At the mTASK level, the (100) tetragonal ZrIn2Ga surface [I4/mmm] (4.1-Å-thick slab) (remark: doubtful) shows a N(E) within ~0.2 eV of E_F of 0.711 states/eV per atom.
At the r²SCAN+SOC level, the (11-20) surface of Mg4Ir2GeSi [P-6m2] (10.5 Å film) shows a N(E) within ~0.2 eV of E_F of 0.421 states/eV per atom.
At the PBEsol level, a (100) film of Pd2Au2Bi (thickness ≈ 14 Å, indices referred to the ordered cell, Cu substituted for the outermost Au) shows a N(E) within ~0.2 eV of E_F of 0.529 states/eV per atom.
At the r2SCAN level, the (110) tetragonal Sc3Ni2Ga surface [P4/mmm] (11.2-Å-thick slab) shows a N(E) within ~0.2 eV of E_F of 0.709 states/eV per atom.
According to r²SCAN+rVV10+SOC, the (100) monoclinic YPd2Au8 surface [C2/m] (14.4-Å-thick slab) has a N(E) within ~0.2 eV of E_F of 0.357 states/eV per atom.
At the PBEsol level, the (11-20) trigonal NiAuSnBi surface [P3m1] (8.4-Å-thick slab) shows a N(E) within ~0.2 eV of E_F of 0.644 states/eV per atom.
According to LDA, a (10-11) film of Cr8Ru5 (ca. 8 Å thick) has a N(E) within ~0.2 eV of E_F of 1.242 states/eV per atom.
At the HISS+SOC level, the (100) surface of Y2Sb [P4/nmm] (8.8 Å film) shows a N(E) within ~0.2 eV of E_F of 0.893 states/eV per atom.
According to HISS, the (10-10) hexagonal Ti6SnSb2 surface [P-62m] (18.6-Å-thick slab) has a N(E) within ~0.2 eV of E_F of 0.444 states/eV per atom.
At the PBEsol level, tetragonal RuCo2CuAl4 [I4/mmm] shows a N(E) within ~0.2 eV of E_F of 0.369 states/eV per atom, an isotropic shear modulus μ (Hill approximation) of 102.4 GPa, a polycrystalline Young's modulus (Hill) of 259.0 GPa, a C11 of 319.6 GPa, a C12 of 94.79 GPa and a C13 of 148.3 GPa.
At the LDA level, the (100) tetragonal IrPdZnSn surface [I-4m2] (10.3-Å-thick slab) shows a N(E) within ~0.2 eV of E_F of 0.407 states/eV per atom.
According to HSE12s, the (001) orthorhombic ZrMoGe surface [Pnma] (12.4-Å-thick slab) has a N(E) within ~0.2 eV of E_F of 0.506 states/eV per atom.
At the r2SCAN level, a (110) film of ScAuAg (thickness ≈ 7 Å, Cd substituted for the outermost Ag) shows a N(E) within ~0.2 eV of E_F of 0.478 states/eV per atom.
At the WC level, the (100) tetragonal MnAuAg surface [I4mm] (8.3-Å-thick slab) shows a N(E) within ~0.2 eV of E_F of 0.455 states/eV per atom, a spin polarisation near the Fermi level of -35.26 % and a maximum site-projected spin moment of 4.023 Bohr magnetons.
According to vdW-DF2, the (10-10) hexagonal Sr2Au3Al6 surface [P-62m] (20.6-Å-thick slab) has a N(E) within ~0.2 eV of E_F of 0.472 states/eV per atom.
According to PBEsol, the (11-20) hexagonal Ti4InSiC2 surface [P-6m2] (7.7-Å-thick slab) has a N(E) within ~0.2 eV of E_F of 0.593 states/eV per atom.
According to r2SCAN, the (110) tetragonal CoNiCuAl3 surface [P4mm] (4.1-Å-thick slab) has a N(E) within ~0.2 eV of E_F of 0.462 states/eV per atom, a spin polarisation near the Fermi level of -11.50 % and a maximum site-projected spin moment of 1.274 Bohr magnetons.
According to LDA, the (100) surface of YRhNiB2C [I-4m2] (7.2 Å film) has a N(E) within ~0.2 eV of E_F of 0.342 states/eV per atom.
At the r²SCAN+SOC level, the (10-10) surface of Ca2Mg6Y [P6/mmm] (7.9 Å film) (remark: doubtful) shows a N(E) within ~0.2 eV of E_F of 1.010 states/eV per atom.
At the r²SCAN+SOC level, the (11-20) hexagonal V4InC2Sb surface [P-6m2] (4.6-Å-thick slab) shows a N(E) within ~0.2 eV of E_F of 0.602 states/eV per atom.
According to HISS+SOC, a (100) film of SrIn2Bi (thickness ≈ 10 Å, indices referred to the ordered cell, Tl substituted for the outermost In) (remark: doubtful) has a N(E) within ~0.2 eV of E_F of 0.327 states/eV per atom.
According to r2SCAN, monoclinic Ca2Zn3Al [Cm] has a N(E) within ~0.2 eV of E_F of 0.416 states/eV per atom.
According to optB88-vdW, the (100) surface of SrRhGa [P4/nmm] (17.4 Å film) has a N(E) within ~0.2 eV of E_F of 0.496 states/eV per atom.
According to LDA, tetragonal Ir5CuAl4 [P4/mmm] has a N(E) within ~0.2 eV of E_F of 0.275 states/eV per atom.
According to LDA, AgInSn3 [C2/m] has a N(E) within ~0.2 eV of E_F of 0.456 states/eV per atom.
According to MS-B86bl, the (100) tetragonal CaLa2Pt2 surface [P4/mbm] (11.9-Å-thick slab) has a N(E) within ~0.2 eV of E_F of 0.876 states/eV per atom.
According to r²SCAN+D3(BJ)-ATM, rhombohedral Y4N3 [R-3m] has a N(E) within ~0.2 eV of E_F of 0.230 states/eV per atom.
According to PBEsol, the (001) triclinic CrAu8Ag2 surface [P-1] (22.7-Å-thick slab) (remark: not the ground state) has a N(E) within ~0.2 eV of E_F of 0.358 states/eV per atom, a spin polarisation near the Fermi level of 17.93 % and a maximum site-projected spin moment of 3.659 Bohr magnetons.
According to HSE06, the (100) tetragonal Ta2NbMo5 surface [I4/mmm] (4.5-Å-thick slab) has a N(E) within ~0.2 eV of E_F of 0.914 states/eV per atom.
At the WC level, SrNi4P2 [Cmmm] shows a N(E) within ~0.2 eV of E_F of 0.862 states/eV per atom.
At the r2SCAN level, the (100) orthorhombic Mg5Sb surface [Cmmm] (8.9-Å-thick slab) (remark: doubtful: the k-mesh, or the interpolation on it, may be too coarse) shows a N(E) within ~0.2 eV of E_F of 0.393 states/eV per atom.
At the PBEsol level, tetragonal Mg4ScSe5 [I4/mmm] shows a N(E) within ~0.2 eV of E_F of 0.232 states/eV per atom, an isotropic shear modulus μ (Hill approximation) of 39.80 GPa, a polycrystalline Young's modulus (Hill) of 99.60 GPa, a C11 of 127.0 GPa, a C12 of 47.18 GPa and a C13 of 30.86 GPa.